DFT results

Compound, Method, Remark, Mean coordination by solid-angle shells, Mean bond length by solid-angle shells [Å]
melt-quenched amorphous Fe72Zr13P9Co6, r²SCAN, a learned potential made the glass; the density missed its lab check, 12.346, 2.659
melt-quenched amorphous Fe69Co18Y13, r²SCAN, a learned potential made the glass; the density missed its lab check, 12.325, 2.70
melt-quenched amorphous Ni52Si29Nb19, r²SCAN, a learned potential made the glass; the density missed its lab check, 11.923, 2.586
melt-quenched amorphous Co66B29Y5, r²SCAN, a learned potential made the glass; the density missed its lab check, 11.755, 2.407